Computed values

r²SCAN run on Ca3ZnO (calcium zinc oxide) (space group R-3m), N_O, substitution level 1/7 finished: D(E) averaged from about 0.4 eV below to about 0.4 eV above EF = 0.542 states/eV per atom
r²SCAN run on AlInGaTe3 (aluminum indium gallium telluride) (space group C2/m) finished: ρ_calc = 6.041 g cm⁻³, average nearest-neighbour interatomic distance = 2.904 angstrom, lattice parameter along the a axis = 14.24 angstrom, b lattice parameter = 4.165 angstrom, unit-cell edge length c = 12.25 angstrom, ∠(a, c) of the conventional cell = 115.9 °
SCAN+rVV10 run on CsTaSBr4 (space group C2), (100) surface plane, 5.6 Å thick film finished: valence band maximum below the vacuum level = 6.93 eV
r²SCAN run on Fe3AlSi2 (iron aluminum silicide) (space group P4/mmm), (110) surface plane, 5.8 Å thick film (remark: doubtful) finished: average nearest-neighbour interatomic distance = 2.375 angstrom, film thickness t from the outermost nuclear positions = 4.111 angstrom, shortest interatomic distance = 2.341 angstrom
PBEsol+SOC run on NpSb (neptunium monoantimonide) (space group Fm-3m) finished: net magnetization = 1.73 μB/atom
r²SCAN run on Ti3Pd4 intermetallic (space group I4/mmm), (101) surface plane, 9.6 Å thick film finished: workfunction = 4.08 eV
rVV10 run on ZrSn2S4Se2 (space group C2/m), atomically thin sheet, layer count 1 finished: valence band maximum below the vacuum level = 6.43 eV
GGA-PBEsol run on Pd2Al intermetallic (space group I4/mmm), (101) surface plane, 14.1 Å thick film finished: calculated VBM–CBM gap = 0.00 eV
r²SCAN run on MnIr4Ga3 intermetallic (space group I4/mmm), Co_Mn, substitution level 1/4 finished: lattice parameter along the a axis = 4.270 angstrom, unit-cell edge length c = 12.09 angstrom, mean dopant-site bond length (CN = 8) = 2.611 angstrom, ΔV_atom/V_atom = -0.507 %
LDA run on Ge5Si (space group R32), neutral Si_i, germanium-rich, 48 atoms/cell (remark: doubtful: it includes the strain energy of another functional's geometry) finished: defect formation energy = 2.79 eV
GGA-PBEsol run on Ta5NbMo6 intermetallic (space group Immm), neutral B_i, 24-atom host supercell finished: D(E) averaged from about 0.4 eV below to about 0.4 eV above EF = 0.628 states/eV per atom
r²SCAN run on YWB4 (yttrium tungsten boride) (space group Pbam), (010) surface plane, 11.6 Å thick film finished: average nearest-neighbour interatomic distance = 1.982 angstrom, film thickness t from the outermost nuclear positions = 10.03 angstrom, shortest interatomic distance = 1.680 angstrom